## SrReF6 in Fm-3m, No. 225
r²SCAN results
formation enthalpy: -3.06 eV atom⁻¹

## D03 Fe3Ga in Fm-3m, No. 225
PBEsol+DMFT results
largest persistent d-electron local moment in the paramagnet: 2.263 μB
largest instantaneous d-shell magnetic moment: 2.568 μB

## WCl4 in C2/m, No. 12, neutral Cl vacancy (site 2 of 3), calculated in a cell of 40 atoms
r2SCAN+rVV10 results
net spin magnetisation per cell: 1 μB
largest on-site spin moment: 0.495 μB

## CaAuZn2 in Cmcm, No. 63
HSEsol results
N(E) within ~0.2 eV of E_F: 0.466 states/eV per atom

## TiCo2NiSi5 in P3m1, No. 156
MS-PBEl results
N(E) within ~0.4 eV of E_F: 0.397 states/eV per atom

## ordered Ba0.5Sr0.5Au2 in P6/mmm, No. 191, (11-20) surface plane, 9.5 Å thick film
HSE06 results
calculated E_gap: 0.00 eV

## MnCo2Ga3 in P4/mmm, No. 123, (110) surface plane, 5.9 Å thick film
r²SCAN results
remark: doubtful
work function Φ: 4.68 eV

## Y6C2N in C2/m, No. 12, (010) surface plane, 3.5 Å thick film
BEEF-vdW results
work function Φ: 2.90 eV

## LaFe2AlO6 in Imm2, No. 44, (100) surface plane, 11.1 Å thick film
r²SCAN results
net magnetic moment μ: 1.00 μB/atom

## LaInAl in P31m, No. 157, Ge incorporated on the In sublattice, site fraction 1/9
r²SCAN results
lattice parameter along the a axis: 7.737 Å
cell length c: 4.557 Å
average distance from the dopant site to its 4 nearest neighbors: 2.990 Å
relative variation of the volume per atom: -0.661 %

## Zn2HfO4 in Pbam, No. 55, (010) surface plane, 14.4 Å thick film
PBEsol results
IP: 6.05 eV

## TaMnCo2 in Fm-3m, No. 225, neutral Mn vacancy, calculated in a cell of 32 atoms
r²SCAN results
N(E) within ~0.4 eV of E_F: 0.447 states/eV per atom
spin polarization P close to the Fermi level: 66.89 %
net spin magnetisation per cell: 41.47 μB
largest on-site spin moment: 3.629 μB

## Ba2Y2O5 in C2/m
HSE06 results
calculated smallest valence-to-conduction band gap at the same k-point: 4.560 eV

## ordered In0.6Al0.4As0.2Sb0.8 in C2, No. 5, neutral Al vacancy, calculated in a cell of 30 atoms
r²SCAN results
calculated maximum gap around the Fermi energy: 0.641 eV
calculated energy gap between occupied and unoccupied states: 0.000 eV

## Rb2CaBr4 in C2/m, No. 12, Se incorporated on the Br sublattice (next to 2 Ca), site fraction 1/20
PBEsol results
energy of substitution: 2.73 eV

## Ba2SiSe4 in P21/m
r²SCAN results
calculated maximum gap around the Fermi energy: 2.847 eV
calculated energy gap between occupied and unoccupied states: 2.847 eV